DD-PBE0 predicts that interstitial H in amorphous In-Mg oxide (In:Mg = 5:1) (145-atom sample no. 6, Fermi level at the conduction band minimum, against ½H2) (remark: a learned potential made the glass; not checked against measurements) has a defect formation energy at the lowest-energy site, q = +1 of -1.37 eV and a ΔEf(q = -1) at the lowest-energy site, with q = -1 limited to the hydride of 0.90 eV.
HSE06-D3(BJ)//r2SCAN+rVV10 gives the etch step (*Ge)GeH2F + HF(g) + H2O(g) → *GeH + GeH2F2(g) + H2O(g) (HF breaking the last Ge-Ge back bond, with H2O as the proton's relay) on (111) surface of germanium with every outermost atom terminated by a single hydrogen atom (1.25 nm² cell) (remark: not checked against measurements) a total binding energy of the two coadsorbed reactants relative to the free molecules and surface (negative if bound) of -0.91 eV, a relative energy of the separated products (separated reactants = 0) of 0.15 eV, an energy of the adsorbed products relative to the separated reactants of -0.41 eV and an E_des (both gaseous products together) of 0.56 eV.
r2SCAN+rVV10 gives an N atom (in FN; bonded to F, and to O of the surface) of reacted NF3 (split into FN (on Mg and O) and 2 × F (on Mg)) on clean (100) surface of MgO (coverage 0.71 per nm²) (remark: other products may be lower) an internuclear distance of the nitrogen-fluorine bond of 1.57 Å, a d(N–O_surf) of 1.22 Å and a height above the topmost non-hydrogen atom of the adsorbate-free surface of 1.8 Å.
HISS predicts that a Si interstitial (Si(i)) in β-carborundum (net spin 0 μB at charge +4 and 1 μB at charge +3) (remark: such values missed their lab check) has a Franck–Condon shift dFC in charge state +4, from the geometry of charge state +3 of 0.16 eV, a Huang–Rhys factor in charge state +4, starting from the geometry of charge state +3 of 1.7, an effective phonon frequency ħΩ for charge state +4 in the +4/+3 configuration coordinate diagram of 71 meV, a Franck–Condon shift dFC in charge state +3, from the geometry of charge state +4 of 0.14 eV, a Huang–Rhys factor in charge state +3, starting from the geometry of charge state +4 of 1.6 and an effective phonon frequency ħΩ for charge state +3 in the +4/+3 configuration coordinate diagram of 62 meV.
ωB97M-V/SMD//B3LYP-D4 predicts that the fourth transition state in the aqueous cleavage of the Hf-O bond of HfF3-OSi(OH)3 (a cluster model of a silicate of Hf) by HF2⁻ (3 further explicit waters, etchant at 1 mol/L, a path on which the metal first binds the new group; at this point: Hf-O breaks) has a Wiberg bond order between the central Hf and the leaving O of 0.14, an IAO-derived charge of the hafnium center of 1.88 e and a partial charge on the leaving oxygen from intrinsic atomic orbital analysis of -0.87 e.
r²SCAN predicts that Cl on O's site in amorphous Ga-Zn oxide (Ga:Zn = 5:1) (at an O site originally bonded to Ga at 1.81 Å, Ga at 1.92 Å, Zn at 2.02 Å, Fermi level at the conduction band minimum, against ½Cl2 and ½O2) (remark: a learned potential made the glass; not checked against measurements; one site in one model; the ion has left its site, so it's more like an interstitial near a neutral vacancy; includes a lasting rearrangement of the glass) has an energy of formation for charge state -1 of 3.29 eV.
PBEsol predicts that Hf0.5Zr0.5O2:Ba (Pca2₁, 6.25% cation-site substitution, 3.12% of O sites vacant for charge balance) ((111) film at 0% biaxial strain, one quasi-random Hf15Zr15Ba2O62 cell, uniform polarization reversal with oxygen crossing the cation planes, through Pbcm) (remark: not checked against measurements) has a transition-state energy for polarization switching, relative to the initial polar state of 126.1 meV per formula unit, an energy of the polarization-reversed state with respect to the starting state, for a fixed dopant arrangement of 0.1 meV per formula unit and a Psp (half the switching charge along c) of 60.6 μC cm⁻².
HSE06 on r2SCAN geometries predicts that a Zn atom (bonded to 4 O; 2.90 Å from the defect) (the higher in coupling of 2 such) at interstitial H (charge -1; as H on metal; nearest metals Zn at 1.6 Å, Zn at 1.8 Å, Ga at 2.8 Å, Zn at 2.9 Å and Zn at 2.9 Å) in amorphous Ga-Zn oxide (Ga:Zn = 1:1) (remark: such values missed their lab check; a learned potential made the glass; usually not the lowest form at this charge; the sign means little, as η is near 1) has a C_Q(⁶⁷Zn) of 30.0 MHz.
r2SCAN ΔSCF gives an O atom (neighbours Ga at 2.01 Å (which has 4 O), In at 2.17 Å (5 O), In at 2.19 Å (6 O), In at 2.22 Å (5 O); 1.63 Å from the defect) at an O vacancy (charge +2; the missing O was bonded to 4 In; nearest metals In at 2.1 Å, In at 2.2 Å, In at 2.2 Å, In at 2.2 Å and Ga at 3.4 Å) in amorphous In-Ga oxide (In:Ga = 1:1) (remark: not checked against measurements; a learned potential made the glass; without the cell's charged background, about 0.2 eV higher per unit of positive charge) an O 1s core-level binding energy shift relative to the O average in the defect-free film of 0.60 eV.
r2SCAN ΔSCF on r2SCAN+rVV10 geometries gives a surface O atom (bonded to 3 Hf, and to Ti of the adsorbate; 1.2 Å below the adsorbate-free surface's top heavy atom) beside intact adsorbed Ti(OiPr)4 on surface-hydroxylated m-HfO2(-111) (2.3 OH_t and 2.3 OH_br per nm²) (coverage 0.57 per nm²) (remark: its lab check passed, but had no case like this) an O 1s binding energy (referenced to the vacuum level of the adsorbate-free surface, calibrated to one measured line) of 534.92 eV, an O 1s BE shift from the substrate signal of -0.28 eV, an initial-state part of BE(O 1s) − BE(substrate O 1s) of -0.21 eV and an O 1s final-state shift vs. the substrate line of -0.07 eV.
rev-vdW-DF2 gives the band of the symmetric C-H stretch of CH3 bonded to Si (one mode per cell) at the reacting site after the step SiHMe3 → SiMe3* + H* on clean Ru(0001) surface (1.0 nm² cell) (remark: such values missed their lab check in r2SCAN+rVV10; the product may have lower forms) an ω_harm of 2916 1/cm.
DD-RSH-CAM predicts that interstitial Li in Al7BN8 (Cm) (an ordered alloy) (remark: a lower state may be missing; the carriers may be the host's own; this method missed its lab check on levels) has a zero-phonon line for hole capture in charge state 0 of 4.49 eV, a lattice reorganization energy λ (h⁺ capture, initial q = 0) of 1.42 eV, a mean energy of the phonons coupled to hole capture by a centre of charge 0 of 90 meV, a classical hole capture barrier (q = 0) of 1.66 eV, a luminescence band maximum for radiative capture of a hole by the defect with charge 0 of 3.07 eV and an emission linewidth at 300 K for hole capture by the 0 charge state of 0.87 eV.
r2SCAN ΔSCF on r2SCAN+rVV10 geometries predicts that a C atom (in C6H18N3Si; bonded to 3 H and N; one of 6 alike) of the adsorbed product of the step O-H* + SiH(NMe2)3 → O-Si(NMe2)3* + H2 on (101) face of alpha-cristobalite SiO2 carrying 4.9 hydroxyls per square nanometre as single silanols (coverage 0.61 per nm²) (remark: not checked against measurements; the product may have lower forms) has a ΔEB(C 1s) relative to gas-phase 3DMAS (C bound to 3 H and N) of 0.05 eV.
r2SCAN molecular dynamics gives the recoil ejection of SiCl from the surface of Cl-terminated Si0.5Ge0.5(100)-(2×1) (one Cl per dimer atom) (kick 25° from the outward normal at a random open azimuth to the group SiCl as a whole, which has 3 Si-Ge bonds to the surface and whose Si lies 2.03 Å below the highest atom, 1.22 nm² cell at 0 K, one trajectory after a recoil of 7.851 eV) a restoring force on SiCl at 135.42 fs of 0.50 eV/Å, a restoring force on SiCl at 165.8 fs of 0.37 eV/Å, a restoring force on SiCl at 200.35 fs of 0.19 eV/Å and a restoring force on SiCl at 235.75 fs of 0.11 eV/Å.
transition-state theory on HSE06-D3(BJ)//r2SCAN+rVV10 with a ωB97M-V cluster correction gives the etch step (*N)2(*NH)SiCl + Cl2(g) → (*N)(*NH)SiCl2 + *NCl (Cl2 breaking the Si-N back bond (to *N)) on β-Si3N4(0001) (NH2: 6.0 nm⁻², NH: 6.0 nm⁻²) (1.50 nm² cell) (remark: r2SCAN+rVV10 missed its lab check on barriers; a lower path may exist) a log₁₀[r(1 Torr, 25 °C)/s⁻¹] for reaction from the gas phase (r per free site) of -51.0, a log₁₀[r(1 Torr, 250 °C)/s⁻¹] for reaction from the gas phase (r per free site) of -28.5, a log₁₀[r(1 Torr, 600 °C)/s⁻¹] for reaction from the gas phase (r per free site) of -16.3, a common logarithm of the rate coefficient in s⁻¹ for crossing the barrier from the adsorbed state at 25 °C of -48.0, a common logarithm of the rate coefficient in s⁻¹ for crossing the barrier from the adsorbed state at 250 °C of -22.2 and a common logarithm of the rate coefficient in s⁻¹ for crossing the barrier from the adsorbed state at 600 °C of -8.5.
rev-vdW-DF2//r2SCAN+rVV10 predicts that the etch step *TaOCl2 + *Cl → TaOCl3(g) (the Ta is an adatom, and takes Cl from the terrace) on Ta(110) with 4.9 Cl/nm² on the terrace (1.23 nm² cell) (remark: not checked against measurements; a higher saddle may lie on the way) has an Ea of 0.54 eV, a reverse reaction barrier with the products still adsorbed of 0.23 eV and an overall barrier including desorption (largest rise from any state to a later one) of 3.94 eV.
rev-vdW-DF2//r2SCAN+rVV10 gives the ligand transfer F* + GeCl4 → Cl* + GeFCl3, which hands Cl to a top Mg atom (originally bonded to 5 F) on (110) MgF2 (1.58 nm² cell) (remark: not checked against measurements; the ligand ends on another atom) a ΔEr from isolated reactants to desorbed products of 0.53 eV.
LC-ωPBE-D3(BJ)/SMD//B3LYP-D4 gives the oxidation of the Si-Si bond in the Si(OH)3-Si(SiH3)2GeH3 cluster (a model for SiGe) by the HO2⁻ anion in aqueous medium (3 further explicit waters, etchant at 1 mol/L, multistep oxidation) (remark: this method missed its lab check) a Gibbs free energy of the reactant complex relative to the separated reactants at 25 °C of -16.1 kJ/mol, a Gibbs free energy of the first transition state (Si-O bond formation) relative to the separated reactants at 25 °C of 25.6 kJ/mol, a Gibbs free energy of the intermediate (adduct) relative to the separated reactants at 25 °C of 1.6 kJ/mol, a ΔG(TS2) vs. separated reactants (Si–O forming, Si–Si and O–O breaking, 2 H transfers, 25 °C) of 52.3 kJ/mol and a Gibbs energy ΔG of the post-reactive complex relative to the reactants at infinite separation (25 °C) of -514.7 kJ/mol.
r²SCAN gives K on Si's site in RhSi (Pnma) a Bader charge on K of 0.57 e, a K site moment, m(K) of 0 μ_B, a relaxation volume ΔV_rel of 14.2 Å3, a shortest potassium-rhodium distance of 2.53 Å and a shortest potassium-silicon distance of 2.94 Å.
r²SCAN gives an In atom (bonded to 5 O; 3.55 Å from the defect) at an O vacancy holding one H (charge -1; as H on metal; the missing O was bonded to 3 In; nearest metals In at 1.8 Å, In at 2.1 Å, In at 2.7 Å, In at 3.5 Å and In at 3.6 Å) in amorphous indium zinc oxide with an atomic In:Zn ratio of 2:1 (remark: not checked against measurements; a learned potential made the glass; it may ionize in a larger cell; metals trap two of the electrons, and in HSE06 such forms are almost never as stable as charge +1; without the cell's charged background, about 0.2 eV higher per unit of positive charge; with the core hole its sign may differ) an initial-state In 1s core-level binding energy shift relative to the In average in the defect-free film of -0.14 eV and an initial-state In 1s core-level binding energy shift relative to the same atom in the defect-free structure of 0.12 eV.
ωB97M-V//r2SCAN+rVV10 gives the reaction Zr* + 4 F* + 3 Sn(acac)2(g) → Zr vacancy + ZrF(acac)3(g) + 3 SnF(acac)(g) at a top Zr atom (originally bonded to 6 F) on amorphous ZrF4 (a-ZrF4) (1.39 nm² cell) (remark: r2SCAN+rVV10 missed its lab check on which materials etch; one site of one small amorphous model) an overall reaction energy, normalised to the number of atoms removed of 2.12 eV.
r²SCAN gives O_i near the a-HfO2/a-InGaZn4O7 interface (0.1 Å into the amorphous HfO2 from interface 2, bonded to 1 O at charge +2, bonded to 2 Hf + 1 In at charge -2) (remark: one site in one model; the glass itself may hold the carrier; the same calculation in HSE06 missed its lab check) a thermodynamic transition level ε(+1/0) relative to the valence band maximum of amorphous InGaZn4O7 of 0.86 eV.
LAK on r2SCAN geometries gives a Ga atom (bonded to 4 O at 1.82 to 1.92 Å) (the higher in coupling of 2 such) in amorphous Ga-Zn oxide (Ga:Zn = 2:1) (defect-free, quenched sample 7) (remark: such values missed their lab check; a learned potential made the glass) a ⁷¹Ga quadrupole coupling constant (C_Q) of -10.4 MHz.
r2SCAN ΔSCF on r2SCAN+rVV10 geometries predicts that a Si atom (in C4H10O2Si; bonded to 2 O, and to 2 O of the surface) of the adsorbed product of the step O-H* + O-Si(OEt)3* → (O)2Si(OEt)2* + EtOH (earlier: Si(OEt)4 binds at O-H and loses OEt as EtOH) on (0001)-oriented α-Al2O3 with its surface hydroxylated to 15.3 bridging OH per nm² (coverage 0.73 per nm²) (remark: not checked against measurements; the product may have lower forms) has a core-level Si 2p3/2 binding-energy shift (relative to Si bonded to 4 O in gaseous Si(OEt)4) of -1.08 eV, an initial-state part of the Si 2p3/2 shift (relative to Si bonded to 4 O in gaseous Si(OEt)4) of -0.21 eV and a final-state (screening) part of the Si 2p3/2 shift (relative to Si bonded to 4 O in gaseous Si(OEt)4) of -0.87 eV.